## antimony telluride, Te recoil, tetradymite structure, recoiling atom with 3 Sb bonds, 140-atom supercell, 0 K, at the r2SCAN+rVV10 lattice, PKA moving along [0.93 -1 0.07 0.06], 19° from the nearest bond, trajectory line 1.0 Å from the Sb atom 2.8 Å ahead, single trajectory, PKA energy 18.8 eV
r2SCAN molecular dynamics results
kinetic energy of the struck atom (at 78.15 fs): 3.36 eV
kinetic energy of the struck atom (at 116.8 fs): 2.20 eV
kinetic energy of the struck atom (at 176.03 fs): 0.30 eV
kinetic energy of the struck atom (at 263.9 fs): 0.47 eV
kinetic energy of the struck atom (at 391.4 fs): 0.07 eV
kinetic energy of the struck atom (at 586.4 fs): 0.49 eV